DFT results

Sc₃ZnGa₃Ge₂ (P6̄2m, No. 189) by r²SCAN => real part of the dielectric constant at a wavelength of 633 nm 2.8, imaginary part of the dielectric constant at a wavelength of 633 nm 24
Mg₈RhPd₂ (C2/m, No. 12) by r²SCAN => real part of the dielectric constant at a wavelength of 633 nm -13, imaginary part of the dielectric constant at a wavelength of 633 nm 11
Rh₂IrIn₃ (Cmmm, No. 65) by r²SCAN => real part of the dielectric constant at a wavelength of 633 nm 0.07, imaginary part of the dielectric constant at a wavelength of 633 nm 17
CaLaAgSi₃ (Fmmm, No. 69) by r²SCAN => real part of the dielectric constant at a wavelength of 633 nm 10, imaginary part of the dielectric constant at a wavelength of 633 nm 12